DFT results

gaseous Rh(C2H4)⁺, triplet, cation of: (ethylene)rhodium by r2SCAN-D4//ωB97X-D3(BJ) (remark: the singlet is spin-contaminated, so the true gap is probably about twice this) => singlet–triplet electronic energy gap (E$_{S}$ − E$_{T}$) 0.37 eV
dissociative electron attachment to gas-phase LaOCl yielding LaO⁻ + Cl by r2SCAN-D4//ωB97X-D3(BJ) (remark: not checked against measurements) => thermochemical threshold at 0 K 4.19 eV
Al adatom on a free-standing 1T-HfSe$_{2}$ monolayer containing a single top-layer Se vacancy by HSE06+rVV10 on r2SCAN+rVV10 geometries (remark: the same calculation in r2SCAN+rVV10 missed its lab check) => binding energy at the global-minimum site with respect to the free atom, positive if bound 2.66 eV, transition-state energy relative to the isolated atom, for passage through the sheet -0.93 eV, energy at the most stable site relative to an adatom on the pristine sheet -0.33 eV, energy relative to an adatom on the pristine sheet at the transition state for passing through 1.39 eV
solid Fe(C4H6)(CO)3 (C4H6 has SMILES C=CC=C), molecular crystal, space group P212121 by rev-vdW-DF2 (remark: this method missed its lab check on differences between like compounds; probably too high, as the crystal has no thermal expansion or disorder) => entropy of sublimation at 298 K and 1 bar 190 J/(mol K)
Ir (space group No. 225), free-standing [111] NW (diameter 0.44 nm), 7 atoms per unit cell, competing magnetic state with local moments up to 0.79 μ_B summing to 4.16 μ_B by PBEsol on rescaled r2SCAN geometries (remark: not checked against measurements; another spin state competes) => ballistic Landauer conductance normalised to wire cross-sectional area (axial current, 300 K) 0.395 ×10¹⁵ S/m²
α-cristobalite SiO2(101) with 4.9 single silanols per nm², C atom (in a molecule with no bond to the surface; bonded to 2 H, O and C; one of 4 alike) of intact adsorbed Si(OEt)4, coverage 0.61 per nm² by r2SCAN+rVV10 => shortest C-H bond distance 1.09 Å, largest bond length d(C–H) 1.10 Å, C-O bond distance 1.45 Å, bonded C–C distance 1.51 Å, height above the topmost non-hydrogen atom of the adsorbate-free surface 2.5 Å
gas-phase reaction InMe2(CH2SiMe3) → InMe2 + CH2SiMe3 by a collision-limit estimate on PBE0-D3(BJ) (remark: not checked against measurements) => log10 of the upper-bound first-order rate constant (s⁻¹) in the high-pressure limit at 200 °C -9.2, log10 of the upper-bound first-order rate constant (s⁻¹) in the high-pressure limit at 300 °C -4.1, log10 of the upper-bound first-order rate constant (s⁻¹) in the high-pressure limit at 400 °C -0.5
decomposition Ir(CH$_{2}$CHCH$_{2}$)$_{3}$* → Ir(CH$_{2}$CHCH$_{2}$)$_{2}$(CH$_{2}$CCH$_{2}$)* + H* over Si-terminated IrSi(011), indexed with b < a < c by rev-vdW-DF2 (remark: this method missed its lab check) => energy barrier for the surface reaction from the adsorbed initial state 1.31 eV, transition-state energy relative to the gas-phase reactant -0.99 eV
baddeleyite-type HfO$_{2}$, In$_{\mathrm{Hf}}$, charge +1, spin 1, about C1 symmetry, nucleus: O with 2 Hf at 2.14 to 2.29 Å and 1 In at 2.21 Å, with the most spin by HSE06 (remark: a lower, rearranged state exists) => principal component of A(¹⁷O) with the smallest absolute value 35.8 MHz, principal component of A(¹⁷O) with the second-largest magnitude 39.1 MHz, oxygen-17 hyperfine interaction tensor eigenvalue farthest from zero -146 MHz, core-polarization contribution to the ¹⁷O isotropic hyperfine coupling constant 53.2 MHz
adsorbed Al(CH$_{3}$)Br on Al/Sc-terminated Al$_{3}$Sc(111) by RPBE//rev-vdW-DF2 (remark: the same calculation in rev-vdW-DF2 missed its lab check) => formation energy w.r.t. Al(s) + HBr(g) + CH$_{4}$(g) + H$_{2}$(g) -1.15 eV
two-atom system of uncharged Ca and Ba in free space, spin treatment: unrestricted, state: lowest found by scalar-relativistic r2SCAN => spin-squared expectation value ⟨S²⟩ at 2.2 Å 2.07, spin-squared expectation value ⟨S²⟩ at 2.4 Å 2.18, spin-squared expectation value ⟨S²⟩ at 2.6 Å 2.28, spin-squared expectation value ⟨S²⟩ at 2.8 Å 2.34, spin-squared expectation value ⟨S²⟩ at 3 Å 2.37, spin-squared expectation value ⟨S²⟩ at 3.25 Å 2.40
c-In$_{2}$O$_{3}$, vanadium atom occupying an indium lattice site, In site with 6 O ligands, mean bond length 2.19 Å, net spin moment 1 μB when the charge is +1 and 2 μB when it is 0 by HSE06 + one-dimensional multiphonon theory (remark: the carrier changes its orbital on the way; other routes probably dominate; such values missed their lab check badly, and real capture can be far faster) => direct nonradiative multiphonon electron capture cross section at T = 300 K, initial charge state +1 5.4e-18 cm², direct nonradiative multiphonon electron capture cross section at T = 150 K, initial charge state +1 1.3e-18 cm², direct nonradiative multiphonon electron capture cross section at T = 450 K, initial charge state +1 1.3e-17 cm², direct multiphonon electron capture coefficient at 300 K for the defect in charge state +1 1.3e-10 cm³/s, activation energy of the electron capture cross-section near 300 K, charge state +1 0.07 eV